In-As hydrolysis step in acidic wet etching of InAs (modeled by the In(OH)2(H2O)-AsH2 cluster) with aqueous H3O⁺, 6 additional explicit water molecules, 1 M etchant, hydrolysis
functional: LC-ωPBE-D3(BJ)/SMD//B3LYP-D4
remark: this method missed its lab check; the metal has fewer neighbors than in many solids, so may react far more easily than its film; the metal may hold too few waters; ωB97M-V's barriers on metals are below measured ones
overall free-energy barrier ΔG‡ (25 °C, largest climb from the reactants or any earlier minimum): 74.2 kJ/mol
log10 of the Eyring rate constant per bond (s⁻¹) at 25 °C and 1 M etchant: -0.2